We ran B2GP-PLYP-D3(BJ)//ωB97X-D3(BJ) on the gas-phase dissociation SiH2I2 → SiH2I + I (remark: not checked against measurements) and found that its BDE at 0 K is 3.04 eV.
We ran ωB97M-V//ωB97X-D3(BJ) on the gas-phase dissociation Ge(NHMe)(NEtMe) → Ge(NEtMe) + NHMe (remark: not checked against measurements) and found that its BDE at 0 K is 3.28 eV.